First-principles data

We ran HSE06 on r2SCAN geometries on a Zn atom (bonded to 4 O at 1.94 to 2.06 Å) (the higher in coupling of 2 such) in low-density amorphous InGaZnO$_4$ (5.24 g/cm³) (defect-free, quenched sample 4) (remark: such values missed their lab check; a learned potential made the glass) and found that its ⁶⁷Zn quadrupole coupling C_Q (eQV_zz/h) is 23.1 MHz.